Calculated properties

pristine monoclinic ZrO<sub>2</sub>(-111), W atom (in Cl5W; bonded to 5 Cl, and to O of the surface) of reacted WCl6 (split into Cl5W (on O and Zr) and Cl (on Zr)), coverage 0.75 per nm² by r2SCAN ΔSCF on r2SCAN+rVV10 geometries (remark: not checked against measurements; other products may be lower; less sure for a transition metal in a compound) => W 4f7/2 initial-state shift vs. W bound to 6 Cl in WCl<sub>6</sub>(g) -0.36 eV